Calculated properties

crystal; symmetry; functional; formation enthalpy [eV per atom]
AuIn₂Sn; I4̄m2; DFT-r2SCAN; 0.06
Mo4Ag; I4/m; PET-OMat-S (machine-learned potential); 0.34